formula & symmetry & case & theory & remark & result \\
\hline
reaction Rh(Cp)* → Rh* + (Cp)* on Al/Rh-terminated RhAl(110) & - & - & rev-vdW-DF2 & this method missed its lab check; a much lower path may exist; DFT didn't follow the whole path & E$_a$ from the adsorbed reactant 1.86 eV \\
bare Rh(111) & - & F atom (bonded to 3 Rh of the surface; one of 2 alike) of reacted XeF2 (split into Xe (on Rh) and 2 × F (on Rh)), coverage 1.01 per nm² & r2SCAN ΔSCF on r2SCAN+rVV10 geometries & its lab check passed, but had no case like this; other products may be lower & E$_B$(F 1s) (E$_F$ = 0, calibrated to one experimental line) 682.73 eV \\
MgSiO$_3$ in the amorphous state & - & reaction Si-O + HF → Si-F + H-O of one molecule with one Si-O bond, at one 1.7 Å bond picked as typical, with the attacked Si bonded to 4 O, and the leaving O to 2 Si and 1 Mg at angles of 110° and 111° to the bond, with the molecule beside it, before it reacts & r2SCAN+rVV10 & a learned potential made the glass & QTAIM charge of the attacked Si center 3.21 e; Bader charge on the leaving O atom -1.63 e; QTAIM charge of the molecule's F atom -0.84 e; Bader charge q(H) of the transferred atom 0.74 e \\
ThCr2Si2-type ScCo$_2$Si$_2$ & - & monocrystalline, zero surface specularity, mean over crystallographic orientations & RPBE + a Boltzmann size-effect model & not checked against measurements; its bulk resistivity comes from a calculation that missed its lab check & resistivity at 295 K for a film thickness of 5 nm 35.4 μΩ·cm; resistivity at 295 K for a film thickness of 10 nm 27.6 μΩ·cm; resistivity at 295 K for a film thickness of 20 nm 23.5 μΩ·cm; resistivity at 295 K for a film thickness of 50 nm 21.1 μΩ·cm \\
uncovered (0001) face of cobalt & - & surface Co atom (bonded to H and 9 Co, and to Si of the adsorbate; 0.1 Å above the adsorbate-free surface's top heavy atom; one of 4 alike) beside reacted Si2H6 (split into H4Si2 (on Co) and 2 × H (on Co)), coverage 1.19 × 10¹⁴ cm⁻² & r2SCAN ΔSCF on r2SCAN+rVV10 geometries & its lab check passed, but had no case like this; other products may be lower; about the mean of a spin-split line & Co 2p3/2 binding energy shift relative to the substrate peak -0.02 eV; initial-state contribution to the Co 2p3/2 core-level shift relative to the substrate peak -0.12 eV; final-state contribution to the Co 2p3/2 core-level shift relative to the substrate peak 0.10 eV \\
Si–N bond cleavage by aqueous HF$_2$⁻ in the silicon nitride cluster model Si(NH$_2$)(OH)$_2$-NH$_2$ & - & explicit solvation by 3 further H2O, 1 mol dm⁻³ etchant, by an associative mechanism & PBE0-D3(BJ)/SMD//B3LYP-D4 & this method missed its lab check & ΔG of the reactant complex vs. separated reactants (25 °C) -3.3 kJ mol⁻¹; free energy of the Si–F bond-forming transition state TS1 relative to the isolated reactants at 25 °C 40.3 kJ mol⁻¹; G(first intermediate, adduct) − G(separated reactants) at 25 °C -26.2 kJ mol⁻¹; relative free energy at 25 °C of the adduct formed as the second intermediate, with the sum of the isolated reactants set to zero -31.9 kJ mol⁻¹; G(TS2) − G(separated reactants) for the Si–N bond-breaking step at 25 °C -14.2 kJ mol⁻¹; relative free energy of the product complex (PC) at 25 °C, with the sum of the isolated reactants set to zero -54.3 kJ mol⁻¹ \\
3C-SiC (F-43m) with Sn on 3.12% of the Si sites (1.5×10²¹ cm⁻³) & - & periodic array of neutral dopants, at the undoped r2SCAN lattice, no spin-orbit coupling & r2SCAN meta-GGA & not checked against measurements & number of free carriers each dopant contributes to the host bands 0.00 \\
rhodium silicide (RhSi) & P2$_1$3 & free-standing wire, 0.44 nm across and running along [110],, 8 atoms per unit cell, composition Rh$_4$Si$_4$, T = 300 K, transport along the wire axis & r2SCAN meta-GGA & not checked against measurements; partly reconstructed from the ideal cut & ballistic conductance at -0.2 eV relative to the Fermi level 1.10 G₀; ballistic conductance at -0.1 eV relative to the Fermi level 1.19 G₀; ballistic conductance at +0.1 eV relative to the Fermi level 1.01 G₀; ballistic conductance at +0.2 eV relative to the Fermi level 0.975 G₀ \\
clean (111) facet of Cu & - & reaction Ru(tmm)(CO)3 → Ru(tmm)(CO)2* + CO* (Ru(tmm)(CO)3 = tricarbonyl(trimethylenemethane)ruthenium) at a full inhibitor layer of ethanol (bound by EtOH → C2H5O* + ½ H2; 4.7 per nm²), less one molecule per cell,, A = 1.48 nm² per cell & rev-vdW-DF2//r2SCAN+rVV10 & not checked against measurements; the inhibitors move aside, over an unknown barrier & reaction energy before product desorption, relative to the separated reactants -0.03 eV \\
SiMe3(NMe2) adsorbed on amorphous SiO2 with 4.1 Si-CH3 per nm² & - & coverage 0.69 per nm², intact & RPA@PBEsol//r2SCAN+rVV10 & not checked against measurements; one small patch, and a learned potential made the glass & adsorption energy (negative if bound) -0.43 eV \\
an isolated pair of neutral Br and Rh atoms & - & lowest electronic state found, head-on collision, by centre-of-mass energy & scalar-relativistic CCSD(T) & not checked against measurements & minimum interatomic separation R$_{min}$ in a collision at 1 eV 1.792 Å; minimum interatomic separation R$_{min}$ in a collision at 3 eV 1.717 Å; minimum interatomic separation R$_{min}$ in a collision at 10 eV 1.565 Å; minimum interatomic separation R$_{min}$ in a collision at 30 eV 1.367 Å; minimum interatomic separation R$_{min}$ in a collision at 100 eV 1.121 Å; minimum interatomic separation R$_{min}$ in a collision at 300 eV 0.892 Å \\
CoSi2 & Fm-3m & free-standing 1.84 nm thick (111) film, 18 atomic layers, both faces Si-terminated and cut 0.77 Å above the next Co layer & r2SCAN meta-GGA & - & geometry-optimised interlayer separation (layers 1 and 2 from the top) 0.657 Å; geometry-optimised interlayer separation (layers 2 and 3 from the top) 0.774 Å; geometry-optimised interlayer separation (layers 3 and 4 from the top) 1.515 Å \\
HfOF$_2$ (amorphous) & - & reaction HfCl* + F* + SiCl4(g) → HfCl2* + SiFCl3(g) at a top Hf atom (originally bonded to 6 F), surface area of 1.39 nm² per cell & ωB97M-V//r2SCAN+rVV10 & not checked against measurements; one site of one small amorphous model & ligand uptake energy (negative = exothermic) -0.40 eV \\
dissociation of adsorbed CH$_3$CH$_2$CH$_2$CH into adsorbed CH$_3$CH$_2$CH$_2$C and H on the Ni/Si-terminated NiSi(111) surface & - & - & r2SCAN+rVV10//rev-vdW-DF2 & not checked against measurements & energy change of the surface reaction, each species adsorbed on its own -0.01 eV \\
diamond cubic silicon & - & nearest-neighbor V$_\text{Si}$–Al$_\text{Si}$ pair, charge 0, spin 1/2, about C2h symmetry, nucleus: Si with 3 Si at 2.36 to 2.40 Å and 1 Al at 2.77 Å, with the most spin, mean of 2 alike & HSE06 hybrid DFT & sensitive to the k-mesh; the isotropic part lacks core polarization & ²⁹Si a$_{iso}$ -165 MHz; anisotropic ²⁹Si hyperfine constant b (A∥ = a + 2b) -20.9 MHz \\
gaseous AlMe(PH3) & - & name: methyl(phosphine)aluminium & B2GP-PLYP-D3(BJ)//ωB97X-D3(BJ) & not checked against measurements; more diffuse functions might bind the anion more; the ion is at best metastable & EA_ad 0.01 eV; negative-ion vertical detachment energy 0.24 eV \\
cleavage of the Si–C bond in Si(OH)$_2$F-CH$_2$SiH$_3$ (model cluster for SiC or SiCO) by aqueous HF$_2$⁻ & - & with 3 extra explicit water molecules and 1 M etchant, via an associative route other than the lowest route identified & LC-ωPBE-D3(BJ)/SMD//B3LYP-D4 & this method missed its lab check & activation free energy at 25 °C (largest rise from the reactants or any earlier minimum) 147.8 kJ mol⁻¹ \\
Cl interstitial in an amorphous In-Zn mixed oxide (In:Zn = 1:2 by moles of metal) & - & site-averaged, E$_F$ at the CBM, relative to ½Cl$_2$ & HSE06 hybrid DFT & a learned potential made the glass; not checked against measurements & defect formation energy E^f[X^q] for q = -1 -0.56 eV \\
gas-phase ion-pair formation e⁻ + SiMeBr → SiBr⁺ + CH3⁻ + e⁻ & - & - & B2GP-PLYP-D3(BJ)//ωB97X-D3(BJ) & not checked against measurements & E$_{th}$ (thermochemical, 0 K) 10.28 eV \\
gas-phase reaction LaCp2(nPr) → LaCp2 + nPr & - & - & PBE0-D3(BJ) & not checked against measurements & ΔH$_{diss}$(298 K) of the bond 247.6 kJ mol⁻¹; ΔS$_{rxn}$ at 298 K and 1 bar 171 J/(mol K) \\
the reaction BH2* → BH* + H* on Ir(111) & - & - & r2SCAN+rVV10//rev-vdW-DF2 & not checked against measurements & energy change of the surface reaction, each species adsorbed on its own -0.36 eV \\
Sn substituting for one Si atom at a depth of 1.9 Å in Si-terminated PtSi(011) & - & indices refer to a cell with b < a < c & r2SCAN+rVV10 on rescaled rev-vdW-DF2 geometries & the same calculation in rev-vdW-DF2 missed its lab check on pure metals; metastable, as the impurity lies lower away from the site & energy change on replacing one silicon atom with tin (source: solid α-tin, sink: solid silicon) 0.94 eV; segregation energy ΔE$_{seg}$ referenced to a like site 5.1 Å beneath the surface (negative values favour this site) 0.00 eV \\
chlorine incorporated in place of oxygen in an amorphous In-Ga-O network (In-to-Ga ratio of 1 to 5) & - & charge -1, as a chloride ion, with two electrons trapped near it, with Cl bonded to Ga at 2.41 Å, Ga at 2.46 Å, In at 2.59 Å & r2SCAN meta-GGA & a learned potential made the glass & highest harmonic LVM wavenumber of the defect in a rigid host 260 1/cm; net atomic charge of that Cl from Bader analysis -0.64 e \\
the aqueous cleavage of the Si-N bond of Si(OH)2F-NHSiH3 (a cluster model of silicon nitride) by water (helped by H3PO4) & - & 3 further explicit waters, etchant at 1 mol/L, associative path & ωB97M-V/SMD//B3LYP-D4 & this method missed its lab check & ΔG of the reactant complex vs. separated reactants (25 °C) 29.4 kJ mol⁻¹; free energy of the Si–O bond-forming transition state TS1 relative to the isolated reactants at 25 °C 36.8 kJ mol⁻¹; G(first intermediate, adduct) − G(separated reactants) at 25 °C 36.7 kJ mol⁻¹; TS2 free energy referenced to the free reactants (H-transfer step, T = 25 °C) 44.4 kJ mol⁻¹; relative free energy at 25 °C of the adduct formed as the second intermediate, with the sum of the isolated reactants set to zero 38.3 kJ mol⁻¹; free energy of adduct intermediate IM3 with respect to the isolated reactants at 25 °C 9.3 kJ mol⁻¹ \\
a-InZnO (In:Zn = 1:3) & - & O atom (of those within 4 Å) whose 1s level changes most at an O vacancy (charge 0) & r2SCAN with a full core hole & such values missed their lab check; a learned potential made the glass; most sites may ionize in a larger cell; some sites aren't minima in HSE06; some sites include a lasting rearrangement of the glass & arithmetic mean of the oxygen K-edge onsets of 16 sites (defined at 0.25 Mb, 1 eV spectral broadening, energy axis calibrated with the measured ZnO peak) 531.55 eV; lowest O K-edge XAS onset energy among 16 sites (at a cross section of 0.25 Mb, broadened by 1 eV, aligned to the experimental ZnO peak) 530.65 eV; photon energy at which the O K-edge absorption cross-section rises to 0.25 Mb (highest of 16 sites, 1 eV broadening, calibrated on the experimental ZnO peak) 532.39 eV; site-to-site variation in the oxygen K-edge onset (1σ, 16 sites) 0.42 eV; mean O K-edge onset energy of the 3 sites coordinated by 3 In and 1 Zn (at a cross section of 0.25 Mb, 1 eV broadening, aligned to the experimental ZnO peak) 531.28 eV; mean O K-edge onset energy of the 8 sites coordinated by 1 In and 3 Zn (at a cross section of 0.25 Mb, 1 eV broadening, aligned to the experimental ZnO peak) 531.45 eV \\
decomposition of adsorbed CH$_2$NH to adsorbed CH$_2$ and adsorbed NH on the Mo(110) surface & - & - & RPBE//rev-vdW-DF2 & not checked against measurements & energy change of the surface reaction, each species adsorbed on its own -0.94 eV \\
the reaction Ru(EtCp)(dmpd)* → Ru(CH3C(CH)CHC(CH2)CH3)(EtCp)* + H* on Ru(0001) precovered with 10.1 H per nm² & - & 1.59 nm² cell, dmpd: 2,4-dimethylpentadienyl & optB88-vdW//rev-vdW-DF2 & the same calculation in rev-vdW-DF2 missed its lab check on clean surfaces' barriers; the search may have missed a lower arrangement of the layer & E$_a$ from the adsorbed reactant 0.91 eV; ΔΔE_TS (covered − clean, each vs. gas phase) 0.42 eV \\
gas-phase reaction between HfF$_4$ and atomic H yielding HfF$_3$ and HF by abstraction & - & - & PBE0-D3(BJ)//ωB97X-D3(BJ) & the same calculation in ωB97M-V missed its lab check on activation energies; the saddle lies below the separated products; strong spin-orbit coupling is left out & enthalpy barrier at 298 K with respect to the free reactants on the doublet potential energy surface 85.6 kJ mol⁻¹ \\
GaN & P63mc & Ni on Ga's site at the threading screw (c-type) dislocation, Burgers vector [0001], line along [0001], lowest core structure found, one defect per 10.4 Å of line & dielectric-dependent r2SCAN hybrid on r2SCAN geometries & the same calculation in r2SCAN missed its lab check in Si & E$_b$ to the dislocation (q = 0, E$_b$ > 0 attractive) 2.28 eV \\
Hf_Ga defect near the interface between amorphous HfO$_2$ and the amorphous InGa$_3$Zn$_2$O$_8$ beneath it & - & depth in a-InGa$_3$Zn$_2$O$_8$ = 2.8 Å, relative to interface 1 & TASK & one site in one model; shallow levels aren't counted; includes a wider rearrangement of the stack & q for E$_{VBM}$ ≤ E$_F$ ≤ E$_{CBM}$ in a-InGa$_3$Zn$_2$O$_8$ 1 e \\
AlF$_3$ (amorphous) & - & reaction Al* + 3 F* + 3 SiBr4(g) → Al vacancy + AlBr3(g) + 3 SiFBr3(g) at a top Al atom (originally bonded to 5 F), surface area of 1.39 nm² per cell & HSE06-D3(BJ)//r2SCAN+rVV10 & r2SCAN+rVV10 missed its lab check on which materials etch; one site of one small amorphous model & total reaction energy per atom removed 3.11 eV \\
YCo$_2$Si$_2$ & I4/mmm & relaxed using the r2SCAN functional & LAK & - & G/A (ballistic) across (001) 0.592 ×10¹⁵ S/m²; G/A (ballistic) across (100) 0.398 ×10¹⁵ S/m²; G/A (ballistic) across (110) 0.381 ×10¹⁵ S/m²; G/A (ballistic) across (101) 0.433 ×10¹⁵ S/m²; G/A (ballistic) across (111) 0.407 ×10¹⁵ S/m² \\